crystal & system & functional & remark & result \\
\hline
2H-AlN & magnesium–lithium defect pair (Mg$_{\mathrm{Al}}$–Li$_{\mathrm{Al}}$), charge 0, spin 3/2, about Cs symmetry, nucleus: N with 3 Al at 1.86 to 1.87 Å and 1 Li at 2.03 Å, 3.08 Å from the atom with the most spin & r2SCAN on HSE06 geometries & in a test radical the isotropic part was over 25% off the all-electron value & isotropic part of the nitrogen-14 hyperfine tensor 7.42 MHz; dipolar hyperfine coupling T of ¹⁴N (A∥ = A$_{iso}$ + 2T) 2.92 MHz \\
wurtzite GaN & fluorine–calcium defect pair (F$_{\mathrm{N}}$–Ca$_{\mathrm{Ga}}$), charge 0, spin 1/2, about C1 symmetry, nucleus: N with 4 Ga at 1.93 to 1.96 Å, 1.96 Å from the atom with the most spin, the lower in isotropic coupling's size of 2 such & PBEsol on HSE06 geometries & this charge is never the stable one & isotropic part of the nitrogen-14 hyperfine tensor 35.1 MHz; dipolar hyperfine coupling T of ¹⁴N (A∥ = A$_{iso}$ + 2T) 3.49 MHz; ¹⁴N quadrupole coupling constant e²qQ/h 0.11 MHz; N↑ − N↓ in the atom's Voronoi cell 0.082 electrons \\